Simulation summary

GGA-PBEsol gives GeSnO4 (No. 65) a calculated band gap Eg of 0.56 eV.
GGA-PBE gives NbWMo (Fmm2) (+3.6% biaxial strain in the (001) plane) an electronic DOS in a window of about ±0.2 eV centered on the Fermi energy of 0.512 states/eV per atom and an average Fermi velocity of 7.562 10⁵ m/s.
B3LYP predicts that sodium lithium gallium selenide (NaLiGa2Se4) (No. 20) has a calculated band gap Eg of 3.21 eV.
PBE+D3(BJ) predicts that AuGaSSe (R3m) has a D_calc of 6.633 g/cm3, a mean distance to the closest neighbouring atom of 2.378 angstrom, a unit cell dimension a of 4.113 angstrom and a lattice parameter c of 19.36 angstrom.
PET-OMat-S (machine-learned potential) gives In6AlP4As3 (No. 160) a B0 of 56 GPa.
GGA-PBEsol predicts that the Fe-Co-Ni compound Fe2Co2Ni (No. 160) (uniaxial strain ∥ [11-20]: -1.5%) has an atomic volume of 10.7 Å³/atom.
GLLB-SC predicts that zinc-blende germanium carbide (No. 216) has a harmonic mean of the directional hole effective masses of 0.342 m_e.
LDA predicts that a sheet of CdCl2 (+3% uniaxial strain in its plane, at right angles to a shortest lattice vector) has a valence band maximum below the vacuum level of 8.14 eV.